CsLiGe2 (Imm2) / PET-MAD-S 1.6 (machine-learned potential) (remark: doubtful: it relaxed to a cell whose proportions differ from the given one's by over 8%) / lowest q = 0 optical phonon frequency ν_opt (minus sign if imaginary) 37.59 cm-1
aluminum sulfide (R-3c, rhombohedral) / DFT (PBEsol) / lowest q = 0 optical phonon frequency ν_opt (minus sign if imaginary) 166.4 cm-1